InGaZnO₄ (amorphous), O atom (bonded to 3 In and 1 Ga at 1.85 to 2.24 Å), defect-free quenched configuration #6 by r2SCAN with semicore states (remark: such values missed their lab check; a learned potential made the glass) → C_Q(¹⁷O) -2.03 MHz